* BeCN2 in Fdd2: DFT (r2SCAN) mass density 2.13 g/cm^3, atomization energy per atom 5.72 eV atom⁻¹
* RbBe2Cl5 in P31m: DFT-PBE mass density 2.25 g/cm^3, energy relative to competing phases 12 meV atom⁻¹, atomization energy per atom 3.55 eV atom⁻¹
* ordered Sn0.5Ge2.5As2 in C2/m, monoclinic: DFT (r2SCAN) mass density 4.59 g/cm^3, atomization energy per atom 3.40 eV atom⁻¹
* KTlCl2 in P4/mmm, tetragonal: r2SCAN+rVV10 mass density 4.16 g/cm^3, energy relative to competing phases 19 meV atom⁻¹, atomization energy per atom 3.21 eV atom⁻¹